Computed values

When substitutional C at the B site with an adjacent H adatom in a freestanding h-BN monolayer is calculated with dielectric-dependent range-separated hybrid r2SCAN (remark: the conduction band edge is a weakly bound state; a charge is only barely stable; such values missed their lab check), the E_c − ε(0/-) is 0.04 eV.
We ran r²SCAN on a Ga atom (bonded to 4 O; 3.66 Å from the defect) at an O vacancy (charge 0; the missing O was bonded to 1 Ga and 2 Zn; nearest metals Zn at 1.8 Å, Zn at 2.4 Å, Ga at 3.5 Å, Zn at 3.6 Å and Zn at 3.6 Å) in InGaZnO4 in the amorphous state (remark: such values missed their lab check; a learned potential made the glass; it may ionize in a larger cell; includes a lasting rearrangement of the glass) and found that its ⁷¹Ga quadrupole coupling C_Q (eQV_zz/h) is -7.3 MHz and its asymmetry parameter η of the electric field gradient tensor is 0.82.
We ran r²SCAN on a Ga atom (bonded to 5 O; 2.94 Å from the defect) at interstitial H (charge -1; as a hydroxyl; nearest metals Zn at 2.3 Å, Zn at 2.4 Å, In at 2.5 Å, Ga at 2.6 Å and Ga at 2.8 Å) in amorphous indium gallium zinc oxide with an atomic ratio of In:Ga:Zn = 1:1:2 (remark: not checked against measurements; a learned potential made the glass; it may ionize in a larger cell; metals trap two of the electrons, and in HSE06 such forms are almost never as stable as charge +1; without the cell's charged background, about 0.2 eV higher per unit of positive charge; with the core hole its sign may differ) and found that its ΔE_B(Ga 1s, initial state) with respect to the pristine-film Ga average is 0.28 eV and its change in the atom's initial-state Ga 1s binding energy on introducing the defect is -0.17 eV.
We ran transition-state theory on rev-vdW-DF2//r2SCAN+rVV10 on the reaction O-H* + B2H6 → O-B2H5* + H2 on dried a-SiO2 substrate with strained Si exposed at the surface and free OH at 1.4 groups/nm² (10 Pa gas pressure, 1.45 nm² cell) (remark: this method missed its lab check on sticking probabilities; one patch of a glass that a learned potential made; other bonds change too; the slab has a lower form; with estimated vibrations) and found that its log10 of the net rate per site in s⁻¹ at 150 °C, for this reaction in the absence of competing ones is -8.1, its log10 of the net rate per site in s⁻¹ at 250 °C, for this reaction in the absence of competing ones is -6.3, its log10 of the net rate per site in s⁻¹ at 350 °C, for this reaction in the absence of competing ones is -5.1 and its log10 of the net rate per site in s⁻¹ at 450 °C, for this reaction in the absence of competing ones is -4.2.
We ran PBE0-D3(BJ)//ωB97X-D3(BJ) on the electron-induced loss of a singly charged chlorine cation from gas-phase HfCl3(OH) leaving neutral HfCl2(OH) and 2 free electrons (remark: not checked against measurements) and found that its thermodynamic threshold energy at 0 K is 18.19 eV.
When CH2CHCC adsorbed on Mo(111) is calculated with RPBE//rev-vdW-DF2 (remark: the same calculation in rev-vdW-DF2 missed its lab check), the ΔE_f [CH4(g)/H2(g) reference] is 4.38 eV.
We ran HSE06-D3(BJ)//r2SCAN+rVV10 on the etch step CH2F2(g) → CH2F (on 1 Hf and 1 O) + F (on 1 Hf) (CH2F2 breaking its C-F bond) on bare (-111) surface of monoclinic HfO2 (1.31 nm² surface cell) (remark: not checked against measurements) and found that its reaction barrier with respect to the adsorbed reactant is 1.39 eV, its TS energy relative to separated reactants is 0.70 eV, its reverse reaction barrier is 2.81 eV and its overall activation energy, taken as the largest climb from any state to a later one is 1.39 eV.
We ran LDA on r2SCAN geometries on slip by 1/3[2-1-10] on the (0001) plane in Ge [No. 194] (shuffle-type slip plane) (remark: not checked against measurements) and found that its unstable stacking energy, atoms relaxed only perpendicular to the fault plane is 1232 mJ/m².
When a vacancy of N next to interstitial H in beta-Si3N4 [P63/m] (charge +1, spin 1/2, on the N site with 3 Si at a mean 1.73 Å, about Cs symmetry, nucleus: N with 3 Si at 1.71 to 1.75 Å, 1.71 Å from the atom with the most spin, mean of 2 alike) is calculated with DD-PBE0 on HSE06 geometries (remark: this charge is never the stable one), the isotropic hyperfine parameter A_iso of ¹⁴N is 11.4 MHz, the ¹⁴N dipolar HFCC A_dip (A∥ = A_iso + 2A_dip) is 2.07 MHz, the e²Qq/h (¹⁴N) is -2.29 MHz and the net unpaired spin inside the atomic Voronoi polyhedron is 0.041 electrons.
We ran RPBE on r2SCAN+rVV10 geometries on one Pd atom on free-standing pristine monolayer 1T-ZrS2 (remark: the same calculation in r2SCAN+rVV10 missed its lab check; may not be converged) and found that its energy at the top of the pass-through barrier, relative to the atom far from the sheet is -0.26 eV.
When the reaction ZrCl4 → ZrCl3* + Cl* at a full inhibitor layer of butanethiol (bound by BuSH → C4H9S* + ½ H2; 5.6 per nm²), less one molecule per cell, on bare TiN(100) (1.78 nm² cell) is calculated with optB88-vdW//r2SCAN+rVV10 (remark: not checked against measurements; an unconfirmed saddle; the inhibitors move aside, over an unknown barrier; the reference layer relaxed to a lower form), the TS energy relative to separated reactants is 0.80 eV and the change in transition-state energy due to the inhibitor (inhibited − uninhibited, most favorable site on each) is 2.95 eV.
We ran DD-PBE0 on HSE06 geometries on the Sn–F complex (Sn_Si–F_i) in diamond cubic Si (charge 0, spin 1/2, about Cs symmetry, nucleus: Si with 3 Si at 2.33 Å and 1 Sn at 2.51 Å, 2.51 Å from the atom with the most spin) (remark: this charge is never the stable one; probably depends on the cell's size) and found that its net unpaired spin inside the atomic Voronoi polyhedron is 0.041 electrons.
When a (10-11) slab of Si2V [No. 180] (outer planes as cut: Si/VSi/V/VSi at depths of 0.0/0.5/1.1/1.7 Å) is calculated with RPBE//rev-vdW-DF2 (remark: not checked against measurements), the surface energy (at mid-range chemical potentials) is 2.0 J m⁻².
We ran scalar-relativistic r2SCAN on a pair of neutral P and Os atoms in vacuum (lowest-energy electronic solution found) and found that its splitting between the two lowest-energy electron configurations found (R = 2 Å) is 0.37 eV.
We ran r2SCAN+rVV10 on F/AlN(10-10) with 2.2 F atoms nm⁻² adsorbed on the originally clean surface (0.93 nm² surface cell) and found that its total number of ruptured back bonds in the cell is 0.0.
When (001)-oriented polar orthorhombic Hf0.5Zr0.5O2 (space group Pca2_1) between short-circuited (110)-oriented molybdenum electrodes (8 cation planes thick, ordered alloy, bcc Mo strained to fit the film, abrupt single-domain model, polarization counted from cubic fluorite, with 1/2 O removed for each outermost cation at its top interface, polarized toward the top interface) is calculated with PBEsol with a finer k-mesh on r2SCAN+rVV10 geometries (remark: not checked against measurements; includes any change in the interface's reconstruction), the reduction energy of the stoichiometric interface (relative to O2 at 0 K, uncorrected) is 4.48 eV per O removed.